Calculated properties

TaNbW2 in C2/c, monoclinic by PET-OMAD-S (machine-learned potential) -> shear modulus (VRH average) 66.55 GPa, aggregate Young's modulus Y (VRH) 181.7 GPa, Γ-point frequency of the computational cell's topmost phonon branch 256.9 cm^-1, total energy minus that of the C2/m configuration in which 44% of pairs are unlike 0.122 meV atom⁻¹
Zr2CuZnSi4 in P-4m2, tetragonal by PET-OMAD-S (machine-learned potential) -> shear modulus (VRH average) 87.09 GPa, aggregate Young's modulus Y (VRH) 211.6 GPa, c11 229.5 GPa, c12 87.10 GPa, c13 78.48 GPa, c33 177.3 GPa
Sn5Si9 in Imm2 by MACE-MPA-0 (machine-learned potential) -> shear modulus (VRH average) 20.57 GPa, aggregate Young's modulus Y (VRH) 56.23 GPa
Cu3Au-type PtNi3 by PET-OMat-S (machine-learned potential) -> shear modulus (VRH average) 89.00 GPa, aggregate Young's modulus Y (VRH) 233.5 GPa, c11 284.3 GPa, c12 168.1 GPa, c44 118.5 GPa, Voigt-Reuss-Hill Poisson ratio ν_VRH 0.312
Cd2SeTe in R3m, rhombohedral by DFT (PBEsol) -> shear modulus (VRH average) 14.54 GPa, aggregate Young's modulus Y (VRH) 39.46 GPa, c11 69.73 GPa, c12 35.77 GPa, c13 32.38 GPa
H4CaMgO4 in C2/m, monoclinic by r2SCAN+D3(BJ) -> shear modulus (VRH average) 31.77 GPa, aggregate Young's modulus Y (VRH) 78.54 GPa, Voigt-Reuss-Hill Poisson ratio ν_VRH 0.236
Sc2Mn2N3Cl3 in P-6m2, hexagonal by PET-OMat-S (machine-learned potential) -> shear modulus (VRH average) 21.73 GPa, aggregate Young's modulus Y (VRH) 57.18 GPa, c11 142.4 GPa, c12 85.49 GPa, c13 18.55 GPa, c33 45.22 GPa
geikielite (MgTiO3) by DFT (PBEsol) -> shear modulus (VRH average) 88.87 GPa, aggregate Young's modulus Y (VRH) 227.5 GPa, c11 329.0 GPa, c12 143.1 GPa, c13 90.54 GPa
WSe3 in P-1, triclinic by DFT (PBEsol) -> shear modulus (VRH average) 31.74 GPa, aggregate Young's modulus Y (VRH) 81.30 GPa, Voigt-Reuss-Hill Poisson ratio ν_VRH 0.281, longitudinal wave velocity of the polycrystalline aggregate 3.645 km s⁻¹, transverse sound velocity vt of the polycrystalline aggregate 2.012 km s⁻¹, Debye characteristic temperature from elastic data 237.2 K
MgZn3S3Te in P3m1, trigonal by MACE-MPA-0 (machine-learned potential) -> shear modulus (VRH average) 21.55 GPa, aggregate Young's modulus Y (VRH) 57.05 GPa, c11 82.76 GPa, c12 41.97 GPa, c13 33.60 GPa, c33 101.9 GPa
NbMnSi2 in Pmn2_1, orthorhombic by PET-OMat-S (machine-learned potential) -> shear modulus (VRH average) 79.25 GPa, aggregate Young's modulus Y (VRH) 205.3 GPa
Ta5VC6 in P-3m1, trigonal by PET-MAD-S 1.6 (machine-learned potential) -> shear modulus (VRH average) 152.0 GPa, aggregate Young's modulus Y (VRH) 379.3 GPa, c11 444.5 GPa, c12 131.6 GPa, c13 178.2 GPa, c33 386.6 GPa
Mg5ZnSe6 in P4/mmm, tetragonal by MACE-MPA-0 (machine-learned potential) -> shear modulus (VRH average) 40.91 GPa, aggregate Young's modulus Y (VRH) 100.8 GPa, c11 120.7 GPa, c12 33.95 GPa, c13 36.00 GPa, c33 109.6 GPa
Sr3VMoO7 in I4mm by MACE-MPA-0 (machine-learned potential) -> shear modulus (VRH average) 58.78 GPa, aggregate Young's modulus Y (VRH) 153.5 GPa, c11 211.6 GPa, c12 86.03 GPa, c13 93.79 GPa, c33 217.2 GPa
Na2TaNbO6 in R-3, rhombohedral by MACE-MPA-0 (machine-learned potential) -> shear modulus (VRH average) 52.26 GPa, aggregate Young's modulus Y (VRH) 138.7 GPa, c11 252.2 GPa, c12 68.09 GPa, c13 81.50 GPa, c33 236.3 GPa
InAl2As3 in Cmc2_1, orthorhombic by PET-OMat-S (machine-learned potential) -> shear modulus (VRH average) 33.37 GPa, aggregate Young's modulus Y (VRH) 84.49 GPa, Voigt-Reuss-Hill Poisson ratio ν_VRH 0.266, empirically predicted hardness HV 5.039 GPa, longitudinal wave velocity of the polycrystalline aggregate 4.932 km s⁻¹, transverse sound velocity vt of the polycrystalline aggregate 2.785 km s⁻¹
Ga2AlP2As in P3m1, trigonal by GFN1-xTB (tight binding) -> shear modulus (VRH average) 35.16 GPa, aggregate Young's modulus Y (VRH) 89.46 GPa, c11 120.4 GPa, c12 43.76 GPa, c13 34.27 GPa, c33 124.0 GPa
InGaAlAs3 in Cm, monoclinic by GFN1-xTB (tight binding) -> shear modulus (VRH average) 19.50 GPa, aggregate Young's modulus Y (VRH) 52.78 GPa
NiMo2 in I4/mmm by PET-OMat-S (machine-learned potential) -> shear modulus (VRH average) 49.03 GPa, aggregate Young's modulus Y (VRH) 136.8 GPa, c11 288.9 GPa, c12 225.9 GPa, c13 168.8 GPa, c33 266.1 GPa
NaSnSb in P6_3mc, hexagonal by DFT (PBEsol) -> shear modulus (VRH average) 12.51 GPa, aggregate Young's modulus Y (VRH) 31.97 GPa, c11 49.07 GPa, c12 17.82 GPa, c13 17.63 GPa, c33 24.67 GPa
InSbSe2Te in R3m, rhombohedral by PBE+D3(BJ) -> shear modulus (VRH average) 14.06 GPa, aggregate Young's modulus Y (VRH) 37.54 GPa, c11 78.73 GPa, c12 35.01 GPa, c13 25.00 GPa
Fe3Pd in C2/m, monoclinic by EAM (force field) -> shear modulus (VRH average) 44.57 GPa, aggregate Young's modulus Y (VRH) 121.2 GPa, Voigt-Reuss-Hill Poisson ratio ν_VRH 0.359, longitudinal wave velocity of the polycrystalline aggregate 4.742 km s⁻¹, transverse sound velocity vt of the polycrystalline aggregate 2.223 km s⁻¹, Debye characteristic temperature from elastic data 320.1 K
BaSrNb2O6 in P4/mmm, tetragonal by SevenNet-l3i5 (machine-learned potential) -> shear modulus (VRH average) 72.93 GPa, aggregate Young's modulus Y (VRH) 191.3 GPa, c11 262.0 GPa, c12 150.5 GPa, c13 93.85 GPa, c33 319.6 GPa
NaLiTe in P4/nmm by PET-OMAD-S (machine-learned potential) -> shear modulus (VRH average) 14.52 GPa, aggregate Young's modulus Y (VRH) 36.15 GPa, c11 48.36 GPa, c12 7.78 GPa, c13 15.06 GPa, c33 40.49 GPa
Co3In2 in P-3m1, trigonal by SevenNet-0 (machine-learned potential) (remark: not the ground state) -> shear modulus (VRH average) 22.99 GPa, aggregate Young's modulus Y (VRH) 64.61 GPa, c11 172.3 GPa, c12 134.1 GPa, c13 85.37 GPa, c33 119.7 GPa
S in P3_121, trigonal by PET-OMat-S (machine-learned potential) -> shear modulus (VRH average) 3.79 GPa, aggregate Young's modulus Y (VRH) 9.27 GPa, c11 2.63 GPa, c12 0.08 GPa, c13 0.03 GPa, c33 83.14 GPa; vs measured: S (Fddd): Young's modulus 19.4 GPa; S (orthorhombic, Fddd): shear modulus 5.3 GPa (single crystal, 298 K, isotropic aggregate value)
MgSnO3 in R32, rhombohedral, with the lattice vectors of CdSnO3 by SevenNet-l3i5 (machine-learned potential) -> shear modulus (VRH average) 43.00 GPa, aggregate Young's modulus Y (VRH) 107.8 GPa, c11 146.8 GPa, c12 50.45 GPa, c13 23.11 GPa, c33 169.6 GPa
Pb3SeTe2 in P-6m2, hexagonal, with the lattice vectors of Ca3SeTe2 by DFT (PBEsol) -> shear modulus (VRH average) 23.34 GPa, aggregate Young's modulus Y (VRH) 62.57 GPa, c11 78.28 GPa, c12 53.19 GPa, c13 56.68 GPa
wurtzite CdS by PET-OMAD-S+D3(BJ) (machine-learned potential) -> shear modulus (VRH average) 15.38 GPa, aggregate Young's modulus Y (VRH) 42.75 GPa, c11 86.08 GPa, c12 57.96 GPa, c13 49.43 GPa, c33 98.40 GPa; vs measured: shear modulus 15 GPa (hexagonal, 293 K, polycrystal average from single-crystal data), Young's modulus 42 GPa (hexagonal, 293 K, polycrystal average from single-crystal data), C11 83.1 GPa (wurtzite), C12 52.1 GPa (hexagonal (6mm), single crystal), C13 45.67 GPa (wurtzite, single crystal, 300 K, adiabatic), C33 93.8 GPa (hexagonal, single crystal, constant electric field)
NiWMoAl in F-43m, cubic by EAM (force field) -> shear modulus (VRH average) 42.97 GPa, aggregate Young's modulus Y (VRH) 117.3 GPa, c11 175.0 GPa, c12 128.8 GPa, c44 65.02 GPa, Voigt-Reuss-Hill Poisson ratio ν_VRH 0.364
NiAg in P-6m2, hexagonal by EAM (force field) -> shear modulus (VRH average) 36.26 GPa, aggregate Young's modulus Y (VRH) 99.25 GPa, c11 177.2 GPa, c12 110.6 GPa, c13 89.12 GPa, c33 201.6 GPa
Ag5CuSn2 in Pmm2, orthorhombic by MACE-MPA-0 (machine-learned potential) -> shear modulus (VRH average) 17.92 GPa, aggregate Young's modulus Y (VRH) 49.44 GPa, Voigt-Reuss-Hill Poisson ratio ν_VRH 0.379, longitudinal wave velocity of the polycrystalline aggregate 3.136 km s⁻¹, transverse sound velocity vt of the polycrystalline aggregate 1.384 km s⁻¹, Debye characteristic temperature from elastic data 175.4 K